DFT results

The initial uptake of MoO2Cl2 after the inhibitor 3-hexyne (100 Pa; a full layer wherever it stays) on clean molybdenum (110) versus OH-terminated amorphous HfO<sub>2</sub> (6.7 OH/nm²) (precursor supplied at 10 Pa) was studied in transition-state theory on rev-vdW-DF2//r2SCAN+rVV10 (no better than guessing on published processes) (remark: this method missed its lab check on sticking probabilities; first steps on ideal surfaces, not a film's selectivity; one patch of a glass that a learned potential made; this approach missed its lab check on selectivity; uptake on Mo(110) is rough), where its log10[uptake rate on Mo(110) / uptake rate on HfO<sub>2</sub>] at 250 °C equals -7.7, its log10[uptake rate on Mo(110) / uptake rate on HfO<sub>2</sub>] at 400 °C equals -7.0 and its log10[uptake rate on Mo(110) / uptake rate on HfO<sub>2</sub>] at 550 °C equals -6.2.